Formula & Space group & System & Theory & Result & lab value \\
\hline
rutile IrO$_{2}$ & - & - & DFT (PBE) & density ρ 11.32 g/cc; average nearest-neighbor distance 1.981 Å; lattice parameter a 4.540 Å; lattice parameter c 3.189 Å; average distance between Ir and its 6 nearest neighbours 2.003 Å & density 11.655 g/cm³, a = 4.49, c = 3.14 Å (rutile) \\
TaWMo & Fmm2 & (100) surface, 6.4 Å film & DFT (PBE) & density of states within about 0.2 eV of the Fermi energy 1.331 states/eV per atom & - \\